DFT-r2SCAN predicts that an O atom (bonded to 1 In and 2 Ga; 3.41 Å from the defect) at interstitial H (charge -1; as H on metal; nearest metals Ga at 1.6 Å, In at 2.0 Å, In at 3.3 Å, Ga at 3.4 Å and Ga at 3.5 Å) in a-InGaO (In:Ga = 1:5) (remark: such values missed their lab check; a learned potential made the glass; usually not the lowest form at this charge) has a quadrupole coupling C_Q of ¹⁷O of 6.42 MHz and a field-gradient asymmetry η of 0.22.